Simulation summary

Crystal, Symmetry, Case, Method, Result
ZrNbO4, "I4_1md, #109", "(110)-oriented surface, t_film = 9.6 Å", PBEsol, VBM depth below vacuum 4.20 eV
TiMn2S6, "C2/m, #12", "2D sheet, 2 layers thick", TM, work function φ 5.73 eV